At the MS2 level, Si2 Ti2 V1 [P4/mbm] (+1% uniaxial deformation along [110], cell otherwise fixed) shows a density of electronic states g(E) within roughly 0.2 eV on either side of the Fermi level of 0.525 states/eV per atom. According to r2SCAN+SOC, Al2 As3 In2 P1 [C2/m] has a computed E_gap of 0.0 eV. According to DFT-PBEsol, CdZn3S2Se2 [Pm] has a m_h* (harmonic average over directions) of 0.310 mₑ, a shear modulus (VRH average) of 25.79 GPa, a VRH-averaged elastic modulus E of 68.53 GPa, a Poisson's ratio (Voigt–Reuss–Hill average) of 0.329 and an aggregate compressional wave velocity V_P of 4.500 km/s. At the DFT-HSE06 level, Ac4N2O3 [C2/m] shows a lowest Γ-point phonon frequency excluding acoustic modes (imaginary reported as negative) of 49.18 cm^-1. According to optB88-vdW, YTaAl4 [F-43m] (remark: doubtful: it includes the strain energy of another functional's geometry) has an E_form of -0.3 eV atom⁻¹. At the optB88-vdW level, Cu1 In5 [P3̄m1] shows a volume of 25 Å³ per atom. According to DFT-HSE06, Mg3HfZr2Ir3In3 [Imm2] has an E_form of -0.6 eV atom⁻¹. According to DFT-r2SCAN, Ag2 Cd1 S1 Se1 Sn1 Te2 [Cm] has an average Ag-site bond length (4 nearest neighbors) of 2.694 Å.